Simulation summary

Compound	Space group	System	Functional	Remark	Result
Ga3AlN3As	Cm, #8	-	r²SCAN	-	density of states within about 0.4 eV of the Fermi level 0.031 states/eV per atom
Ir2Ni10Cu3Au	Pmmm, #47	-	GGA-PBEsol	-	volume 11.5 Å³/atom
SrCaSSe	R3m, #160	point defect Va_Ca^×, cell size N_atoms = 28	GGA-PBEsol	doubtful: the moment doesn't fit the electron count, so bands are partly filled on this k-mesh	net spin moment of the cell 1.289 μB; largest spin moment on one atom 0.193 μB
SrIn2P2	R-3m, #166	-	GGA-PBEsol	doubtful: the gap is so narrow that the bands may be inverted	mean electron effective mass 0.05 m_e
TaS2H	R3m	Se substituting for S (site 1 of 2), 1 in 14	LAK	doubtful: it includes the strain energy of another functional's geometry	substitution energy 0.45 eV
Hf2ZrTiSe8	P2/m	V substituting for Hf, 1 in 6	PBE0	doubtful: the k-mesh, or the interpolation on it, may be too coarse	calculated widest gap near the Fermi level 0.624 eV; calculated gap between filled and empty levels 0.624 eV; net spin moment of the cell 1 μB
NaTePO5	P-1, #2	point defect F_O (site 5 of 5), 1 of 20 replaced	GGA-PBEsol	-	net spin moment of the cell 1 μB; largest spin moment on one atom 0.156 μB
Hf2GaN	R3m	neutral Ga vacancy, 28-atom cell	vdW-DF3-opt2	-	density of states within about 0.4 eV of the Fermi level 0.448 states/eV per atom
YZrZn	Cmcm, #63	point defect Hf_Zr, 1 of 12 replaced	r2SCAN-L	-	density of states within about 0.4 eV of the Fermi level 0.847 states/eV per atom
CoAgCu	C2/m	(001) surface, 13.5 Å film	PBEsol+DMFT	-	largest lasting moment of a d shell in the paramagnet 1.261 μB; largest instantaneous moment of a d shell 1.725 μB; mass enhancement of the quasiparticles 3.614
(10-10)-oriented Sc6FeSe2 surface	P-62m, #189	6.3-Å-thick slab	PBEsol+DMFT	-	largest lasting moment of a d shell in the paramagnet 0.164 μB; largest instantaneous moment of a d shell 1.764 μB; mass enhancement of the quasiparticles 1.033
Ca2Pt4ZnSn3	P-4m2, #115	point defect Zn_i^×, 30-atom supercell, elemental reference states	HSE	doubtful: it includes the strain energy of another functional's geometry	formation energy 1.07 eV
(110)-oriented Y2PtIn surface	P4/mmm, #123	5.0-Å-thick slab	HISS	-	work function 3.23 eV
(100)-oriented Zr2PdH2 surface	I4/mmm, #139	6.3-Å-thick slab	GGA-PBEsol	-	work function 4.07 eV
(11-20)-oriented InAl3N2P2 surface	P3m1, #156	8.8-Å-thick slab	PET-MAD-S 1.6 (machine-learned potential)	-	surface energy 0.16 J/m2
Cs2MnBr6	-	(111)-oriented film, roughly 12 angstroms thick, using the ordered phase's crystallographic axes	N12-SX	-	largest spin moment on one atom 2.904 μB
(100)-oriented LaCoNiP2 surface	I-4m2, #119	7.6-Å-thick slab	r²SCAN	-	net magnetic moment 0.14 μB/atom
TiTa2W5	I4/mmm, #139	point defect Va_W^× (next to 8 W), 32-atom supercell, elemental reference states	r²SCAN	-	formation energy 5.15 eV
TiAgAl2	P4mm	(110) surface, 4.2 Å film	r2SCAN+SOC	doubtful: it includes the strain energy of another functional's geometry	surface energy 1.33 J/m2
ZrRhSn	P-62c, #190	point defect Pb_Sn, 1 of 12 replaced	r²SCAN	-	density of states within about 0.4 eV of the Fermi level 0.360 states/eV per atom
Ca2MgHf9N3	P-3m1, #164	-	r²SCAN	-	volume 18.7 Å³/atom
Fe2Ge3	P-4c2, #116	point defect Si_Ge (5-fold site), 1 of 24 replaced	GGA-PBEsol	-	calculated gap between filled and empty levels 0.110 eV
(100)-oriented Ru6Pt surface	C2/m, #12	13.3-Å-thick slab	vdW-DF	-	work function 4.44 eV
Ta3MoSi2	Fmm2, #42	-	GGA-PBEsol	-	volume 15.4 Å³/atom
ZrRhAu	I4mm, #107	-	HSE	-	density of states within about 0.2 eV of the Fermi level 0.430 states/eV per atom; mean Fermi velocity 3.190 10⁵ m/s
SrScAgSe3	Cmcm, #63	-	HSE	-	onset of strong absorption (10 per μm) 2.895 eV; reflectance at 589 nm 25.27 %; refractive index at 589 nm 3.020; extinction coefficient at 589 nm 0.075; refractive index at 193 nm 2.092; extinction coefficient at 193 nm 1.528
La2IrRhB2N2	P-4m2, #115	-	PET-OMAD-S (machine-learned potential)	-	volume 13.9 Å³/atom
MoFe4	I4/mmm, #139	-	GGA-PBEsol	-	density of states within about 0.2 eV of the Fermi level 0.754 states/eV per atom; spin polarisation near the Fermi level 10.95 %; largest spin moment on one atom 2.380 μB
Na2Li2ZrO4	C2/m, #12	-	r²SCAN	-	volume 12.0 Å³/atom
(100)-oriented Cu2NiAsS4 surface	I-42m, #121	10.4-Å-thick slab	r²SCAN	-	surface energy 0.55 J/m2
InGa4BP6	P1, #1	point defect Va_P^× (site 6 of 6), 24-atom supercell, elemental reference states	MACE-MPA-0 (machine-learned potential)	-	formation energy 0.84 eV
(001)-oriented V2Pt surface	Fmmm, #69	17.6-Å-thick slab	r²SCAN	-	density of states within about 0.2 eV of the Fermi level 1.277 states/eV per atom